Calculated properties

- β-phase Si3N4(0001) with surface group densities of 6.0 nm⁻² (NH2) and 6.0 nm⁻² (NH), reaction Hf-N-H* + SiH2Cl2 → Hf-N-SiH2Cl* + HCl (next cycle's ligand exchange; following N-H* + HfCl4 → N-HfCl3* + HCl and then N-HfCl3* + NH3 → N-HfCl2(NH2)* + HCl and then N-HfCl2(NH2)* + NH3 → N-HfCl(NH2)2* + HCl and then N-HfCl(NH2)2* + NH3 → N-Hf(NH2)3* + HCl; the grafted Hf is bonded to one N and two NH2 of the surface), surface supercell of 1.50 nm²: r2SCAN+rVV10 (remark: other bonds change too) length of the newly formed Si-N bond in the product 1.67 Å